Task: estimate the r2SCAN meta-GGA result for the (110) MgCu2SnSe4 surface (Pmn21) (10.6 Å film).
Answer: EA 4.07 eV

Task: estimate the HSE06 hybrid DFT result for the (100) orthorhombic GdVO3 surface (11.2 Å film) (remark: not the ground state; doubtful).
Answer: EA 2.30 eV

Q: What does r2SCAN+D3(BJ) give for an ultrathin sheet of LaH2I (P-3m1) (1 layer)?
A: The EA is 3.74 eV.

Q: What does HSE06 hybrid DFT give for the (001) surface of InSeO3F (P-1) (19.6 Å film)?
A: The EA is 3.44 eV.

Q: What does HISS give for the (11-20) InGa4NAs4 surface (R3m) (3.9 Å film)?
A: The EA is 3.27 eV.

Q: What does HISS give for the (010) surface of BaN6 (barium azide) (P21/m) (10.8 Å film)?
A: The EA is 0.95 eV.

Task: estimate the HSE06 hybrid DFT result for a neutral Se antisite on the Te site (3-fold site) in a sheet of Te2Se (48-atom cell) (remark: doubtful).
Answer: EA 4.96 eV

Task: estimate the HSE06 hybrid DFT result for the (010) double perovskite La2ZnPtO6 surface (11.4 Å film).
Answer: EA 4.28 eV

Task: estimate the r2SCAN+D4 result for a sheet of MgBi2F12 (P-1) (2 layers).
Answer: EA 7.62 eV

Task: estimate the HISS result for the (100) In2PAs surface (Pmn21) (8.5 Å film).
Answer: EA 3.74 eV

Task: estimate the r2SCAN meta-GGA result for the (110) surface of SrAsH (P21/m) (15.8 Å film).
Answer: EA 2.66 eV

Q: What does HSE06 hybrid DFT give for the (001) SrZnCl4 surface (I41/a) (14.3 Å film)?
A: The EA is 2.67 eV.

Q: What does DFT (PBEsol) give for the (110) Na5BrI4 surface (I4/mmm) (12.7 Å film)?
A: The EA is 2.26 eV.

Q: What does HSEsol give for a sheet of CaFAt (P4/nmm) (1 layer)?
A: The EA is 2.24 eV.

Q: What does DFT (PBEsol) give for the (110) Cd2OSe surface (Cmc21) (3.6 Å film)?
A: The EA is 3.93 eV.

Task: estimate the r2SCAN meta-GGA result for the (10-10) CdGa2HfO6 surface (P-3m1) (5.9 Å film).
Answer: EA 3.92 eV

Q: What does HSE06 hybrid DFT give for the (110) Rb2KCoH6 surface (Fm-3m) (11.7 Å film)?
A: The EA is 1.36 eV.

Q: What does HSE06 hybrid DFT give for the (100) surface of In2W3O12 (Pbcn) (13.5 Å film)?
A: The EA is 3.70 eV.

Q: What does HSE06 hybrid DFT give for the (001) surface of BaCdO2 (Pnma) (6.0 Å film)?
A: The EA is 2.80 eV.

Task: estimate the TASK result for an ultrathin sheet of USb2O6 (C2/m) (2 layers).
Answer: EA 4.07 eV

Task: estimate the HSE12+SOC result for the (001) surface of SrCa2Te3 (Immm) (13.6 Å film).
Answer: EA 2.64 eV

Task: estimate the HSE06 hybrid DFT result for the (100) Mg2Zn3S5 surface (I-4m2) (3.9 Å film).
Answer: EA 2.94 eV

Measurements on CuInS2 (chalcopyrite, I-42d) find an electron affinity of 4.04 eV.
Q: What does HISS give for the (010) surface of CuInS2 (Pna21) (3.9 Å film)?
A: The EA is 3.54 eV.

Q: What does r2SCAN+D3(BJ) give for the (110) surface of Al2CS (I-42d) (8.9 Å film)?
A: The EA is 3.83 eV.

Q: What does HSE06 hybrid DFT give for the neutral Mo vacancy (next to 5 S and 1 Te) in a sheet of Mo4S5Se2Te (36-atom cell) (remark: doubtful: the run may have ended in a false, metastable or unconverged electronic or spin state)?
A: The EA is 4.87 eV.

Q: What does HLE17 give for the (010) CaInBr3 surface (Cmcm) (13.8 Å film)?
A: The EA is 3.31 eV.

Task: estimate the r2SCAN meta-GGA result for an ultrathin sheet of SnGeTe2 (remark: doubtful).
Answer: EA 3.17 eV

Task: estimate the vdW-DF3-opt2 result for a (100) slab of PdF4 (palladium tetrafluoride) (about 12 Å thick).
Answer: EA 8.86 eV

Task: estimate the r2SCAN meta-GGA result for the (11-20) Sr2YSbO6 surface (R-3) (8.8 Å film).
Answer: EA 3.02 eV

Q: What does HISS give for the (010) surface of MgZnS2 (Pnma) (7.3 Å film) (remark: doubtful: the cells may differ in a second way, such as a distortion that only some of them made, so their differences needn't come from the stated change)?
A: The EA is 2.87 eV.

Task: estimate the r2SCAN meta-GGA result for the (010) Rb2Pd3S4 surface (Fddd) (5.4 Å film).
Answer: EA 3.47 eV

Task: estimate the HSE06 hybrid DFT result for the (11-20) YLuO3 surface (R3c) (8.5 Å film).
Answer: EA 1.88 eV